First-principles data

Q: What does r²SCAN give for AuCu6In2 (C2/m, no. 12)?
A: The mean distance from Cu to its 12 nearest neighbours is 2.709 Å.

Q: What does r²SCAN give for Hf3Co2CuAu2 (Ama2, no. 40)?
A: The mean distance from Cu to its 12 nearest neighbours is 2.890 Å.

Q: What does r²SCAN give for W2Ru2CuNi3 (Fmmm, no. 69)?
A: The mean distance from Cu to its 12 nearest neighbours is 2.618 Å.

Task: estimate the r²SCAN result for Ti2Pt2CoCu3 (Pm, no. 6).
Answer: mean distance from Cu to its 12 nearest neighbours 2.648 Å and mean distance from Co to its 12 nearest neighbours 2.648 Å

Q: What does GGA-PBEsol give for Ni8Cu2Au (C2/m, no. 12)?
A: The mean distance from Cu to its 12 nearest neighbours is 2.528 Å and the mean distance from Au to its 12 nearest neighbours is 2.574 Å.

Task: estimate the r²SCAN result for Cu2Pt3Ag4 (Imm2, no. 44).
Answer: mean distance from Cu to its 12 nearest neighbours 2.775 Å

Q: What does r²SCAN give for NiAg2CuIr3 (Cm)?
A: The mean distance from Cu to its 12 nearest neighbours is 2.718 Å and the mean distance from Ir to its 12 nearest neighbours is 2.712 Å.

Task: estimate the GGA-PBEsol result for Co5Cu3Al2 (Pm).
Answer: mean distance from Cu to its 12 nearest neighbours 2.531 Å and mean distance from Co to its 12 nearest neighbours 2.520 Å